Computed values

SrCoO3 (#15) was studied in r²SCAN+U, where its dE_g/dP equals -6.6 meV/GPa, its calculated bandgap volume deformation potential αV equals 0.63 eV, its calculated direct band gap deformation potential ∂Eg,dir/∂ln V equals 0.62 eV, its volume dependence of the magnetic moment, ∂ln m/∂ln V equals 0.57 and its K equals 96.1 GPa.

Na3B3O5(OH)2 (#62) was studied in r2SCAN meta-GGA, where its dE_g/dP equals 75.7 meV/GPa, its calculated bandgap volume deformation potential αV equals -4.08 eV, its calculated direct band gap deformation potential ∂Eg,dir/∂ln V equals -4.26 eV and its K equals 53.9 GPa.

InO(OH) (P213) was studied in r2SCAN meta-GGA, where its dE_g/dP equals 46.6 meV/GPa, its calculated bandgap volume deformation potential αV equals -7.24 eV, its calculated direct band gap deformation potential ∂Eg,dir/∂ln V equals -6.49 eV and its K equals 155 GPa.

Within r²SCAN+rVV10, Ba3SnTe4 (P4/mmm) is found to have a dE_g/dP of -28.1 meV/GPa, a calculated bandgap volume deformation potential αV of 0.97 eV, a calculated direct band gap deformation potential ∂Eg,dir/∂ln V of 0.92 eV and a K of 34.4 GPa.

Within r²SCAN+U+rVV10, Na2Co2(C2O4)3·2H2O (#14) is found to have a dE_g/dP of -37.6 meV/GPa, a calculated bandgap volume deformation potential αV of 1.03 eV, a calculated direct band gap deformation potential ∂Eg,dir/∂ln V of 1.01 eV, a volume dependence of the magnetic moment, ∂ln m/∂ln V of -0.01 and a K of 27.4 GPa.

Mg2VO3(PO4) (#8) was studied in r2SCAN meta-GGA, where its dE_g/dP equals 8.7 meV/GPa, its calculated bandgap volume deformation potential αV equals -0.96 eV and its K equals 111 GPa.

Within r2SCAN meta-GGA, cobaltite (CoAsS) is found to have a dE_g/dP of 5.2 meV/GPa, a calculated bandgap volume deformation potential αV of -0.75 eV, a calculated direct band gap deformation potential ∂Eg,dir/∂ln V of -0.37 eV and a K of 143 GPa.

MgIn2TiO6 (#146) was studied in r2SCAN meta-GGA, where its dE_g/dP equals 22.6 meV/GPa, its calculated bandgap volume deformation potential αV equals -3.63 eV, its calculated direct band gap deformation potential ∂Eg,dir/∂ln V equals -3.61 eV and its K equals 161 GPa.

PdGa2Br8 (#12) was studied in r²SCAN+rVV10, where its dE_g/dP equals -146 meV/GPa, its calculated bandgap volume deformation potential αV equals 1.45 eV, its calculated direct band gap deformation potential ∂Eg,dir/∂ln V equals 1.21 eV and its K equals 9.9 GPa.

Within r²SCAN+rVV10, anti-Ruddlesden-Popper Ca4Sb2O (I4/mmm) is found to have a dE_g/dP of -33.1 meV/GPa, a calculated bandgap volume deformation potential αV of 1.83 eV, a calculated direct band gap deformation potential ∂Eg,dir/∂ln V of 1.40 eV and a K of 55.3 GPa.

AgAuGa2Se4 (#82) was studied in r²SCAN+rVV10, where its dE_g/dP equals 48.3 meV/GPa, its calculated bandgap volume deformation potential αV equals -3.16 eV, its calculated direct band gap deformation potential ∂Eg,dir/∂ln V equals -3.16 eV and its K equals 65.3 GPa.

Sr3Mn2O7 (#139) was studied in r²SCAN+U, where its dE_g/dP equals 29.4 meV/GPa, its calculated bandgap volume deformation potential αV equals -4.46 eV, its calculated direct band gap deformation potential ∂Eg,dir/∂ln V equals -4.46 eV, its volume dependence of the magnetic moment, ∂ln m/∂ln V equals 0.43 and its K equals 152 GPa.

ErSCl (Pmmn) was studied in r²SCAN+rVV10 (remark: 4f levels left out), where its dE_g/dP equals -62.6 meV/GPa, its calculated bandgap volume deformation potential αV equals 1.55 eV, its calculated direct band gap deformation potential ∂Eg,dir/∂ln V equals 1.41 eV and its K equals 24.7 GPa.

Within r²SCAN+rVV10, BaAu2GeTe2Se2 (#5) is found to have a dE_g/dP of -85.3 meV/GPa, a calculated bandgap volume deformation potential αV of 2.35 eV and a K of 27.5 GPa.

MgZnTe2 (#160) was studied in r²SCAN+rVV10, where its dE_g/dP equals 80.7 meV/GPa, its calculated bandgap volume deformation potential αV equals -3.56 eV, its calculated direct band gap deformation potential ∂Eg,dir/∂ln V equals -3.56 eV and its K equals 44.2 GPa.

Within r2SCAN meta-GGA, MgAlO(PO4) (#14) is found to have a dE_g/dP of 44.6 meV/GPa, a calculated bandgap volume deformation potential αV of -4.66 eV, a calculated direct band gap deformation potential ∂Eg,dir/∂ln V of -4.78 eV and a K of 104 GPa.